DFT results

r2SCAN predicts that Au2 In3 Pd3 (space group P63/mcm) has an absorptive part of the interband relative permittivity at 3 eV of 8.9 and an absorptive part of the interband relative permittivity at 5 eV of 6.5.

r2SCAN+rVV10 predicts that SrScAs (space group P4/nmm) has an absorptive part of the interband relative permittivity at 3 eV of 6.4 and an absorptive part of the interband relative permittivity at 5 eV of 6.4.

r2SCAN predicts that Cu2 Hf3 Zn4 (space group C2/m) has an absorptive part of the interband relative permittivity at 0.5 eV of 46, an absorptive part of the interband relative permittivity at 0.75 eV of 19, an absorptive part of the interband relative permittivity at 1 eV of 17, an absorptive part of the interband relative permittivity at 1.25 eV of 19, an absorptive part of the interband relative permittivity at 1.5 eV of 21 and an absorptive part of the interband relative permittivity at 2 eV of 15.

r2SCAN predicts that Ir2 N1 Ti6 (space group C2/m) has an absorptive part of the interband relative permittivity at 3 eV of 16 and an absorptive part of the interband relative permittivity at 5 eV of 9.0.

r2SCAN predicts that Sc6P2N (space group P21/c) has an absorptive part of the interband relative permittivity at 0.5 eV of 50, an absorptive part of the interband relative permittivity at 0.75 eV of 29, an absorptive part of the interband relative permittivity at 1 eV of 24, an absorptive part of the interband relative permittivity at 1.25 eV of 20, an absorptive part of the interband relative permittivity at 1.5 eV of 17 and an absorptive part of the interband relative permittivity at 2 eV of 9.8.

r2SCAN predicts that Ga2 Mg1 Ni2 Y1 (space group P-3m1) has an absorptive part of the interband relative permittivity at 0.5 eV of 44, an absorptive part of the interband relative permittivity at 0.75 eV of 39, an absorptive part of the interband relative permittivity at 1 eV of 25, an absorptive part of the interband relative permittivity at 1.25 eV of 24, an absorptive part of the interband relative permittivity at 1.5 eV of 20 and an absorptive part of the interband relative permittivity at 2 eV of 12.

r2SCAN gives Ga3 La2 Pd1 Pt4 (space group P-4m2) an absorptive part of the interband relative permittivity at 3 eV of 11 and an absorptive part of the interband relative permittivity at 5 eV of 8.4.

r2SCAN gives V6IrSi (space group Pm-3) an absorptive part of the interband relative permittivity at 3 eV of 18 and an absorptive part of the interband relative permittivity at 5 eV of 11.